First-principles data

GGA-PBEsol run on B7N4P3 in I-4m2 finished: volume = 8.1 Å³ per atom
SevenNet-l3i5 (machine-learned potential) run on RuPtNiAl3 in #99 finished: volume = 13.5 Å³ per atom
vdW-DF-cx run on Al3BN2P2 in #156 finished: volume = 13.3 Å³ per atom
HSEsol run on BaAuGa2Si in #107 finished: volume = 21.2 Å³ per atom